Computed values

[rev-vdW-DF2] atomic Ir adsorbed on Ir(211) precovered with 7.3 CO per nm², A = 1.09 nm² (remark: the layer has a lower arrangement that the search missed): shortest bond between an Ir atom of the adsorbate and an Ir atom of the surface = 2.54 Å